{"formula": "dried amorphous SiO2, with strained, exposed Si and 1.4 free OH per nm²", "case": "reaction O-H* + Si2Cl6 → O-Si(SiCl3)Cl2* + HCl (first ligand exchange; SiCl3 = trichlorosilyl), 1.45 nm² cell", "xc": "transition-state theory on HSE06-D3(BJ)//r2SCAN+rVV10 with a ωB97M-V cluster correction", "remark": "r2SCAN+rVV10 missed its lab check on barriers; may bind too strongly, as part of the slab is held; one patch of a glass that a learned potential made", "log10 of the rate constant of crossing the barrier in s⁻¹ (from the adsorbed state, 100 °C)": -1.3, "log10 of the rate constant of crossing the barrier in s⁻¹ (from the adsorbed state, 200 °C)": 1.3, "log10 of the rate constant of crossing the barrier in s⁻¹ (from the adsorbed state, 300 °C)": 3.0, "log10 of the rate constant of crossing the barrier in s⁻¹ (from the adsorbed state, 400 °C)": 4.2}